Calculated properties

Compound & Symmetry & Case & Method & Result \\
\hline
zinc-blende ZnS & F-43m & Sb on S's site & the study of a defect (r²SCAN, against HSE06's band edges, with one trapped carrier's self-interaction removed) & mid-gap defect formation energy in the most favourable chemical-potential limit 1.70 eV \\
LuNi4Sn & No. 216 & - & DFT-r2SCAN & formation energy per atom -0.36 eV/atom \\
ordered Rb0.5Na0.5HoO2 & No. 187 & - & DFT-r2SCAN & mean atomic volume 15.2 Å3/atom \\
ordered MgGe0.5Si0.5P2 & No. 82 & - & r²SCAN+rVV10 & computed VBM–CBM gap 1.65 eV \\
ZnMnMo4O8 & No. 216 & - & r²SCAN+U & shear modulus of elasticity 37 GPa; modulus of elasticity 103 GPa \\
Sm2ZrS5 (001) surface & No. 62 & - & the study of adsorption in HSE06 (starting from r²SCAN's structures) & CO adsorption energy (HSE06) -0.38 eV \\
SrIn2S4 (strontium indium sulfide) & No. 70 & - & DFT-HSE06 & computed VBM–CBM gap 3.19 eV \\
CaGa2SiO6 & No. 2 & substitutional fluorine impurity at the oxygen site & the study of a defect in HSE06 (on r²SCAN's structures) & dopant donor level below the CBM (HSE06) 0.72 eV; HSE06 defect acceptor level above the VBM 4.66 eV; depth of the deepest CTL from the closest band edge (HSE06 hybrid functional) 0.72 eV \\
Ag3HgRu4O12 & No. 12 & neutral missing oxygen atom, in the oxygen-rich limit & DFT-r2SCAN & formation enthalpy 2.25 eV \\
K6LiAl3Ge2O12 & No. 1 & - & derived from HSE06, and from the study of self-trapping (r²SCAN, with the carrier's self-interaction removed), with any spin-orbit correction & computed conduction band minimum relative to the small hole polaron level, with any spin-orbit correction to Eg 2.44 eV \\
MgZr2TiN4 & No. 131 & - & DFT-r2SCAN & incompressibility 248 GPa \\
NbMo7Ge4Si12 & No. 123 & - & DFT-r2SCAN & incompressibility 203 GPa \\